Calculated properties

compound  symmetry  functional  remark  highest Γ-point phonon frequency [cm-1]
orthorhombic SnSi3C  Imm2, #44  PBEsol  without LO-TO splitting  560